Simulation summary

Zr₂PdSi₂ (zirconium palladium silicide) (No. 12) by DFT-r2SCAN => elastic stiffness C46 6.2 GPa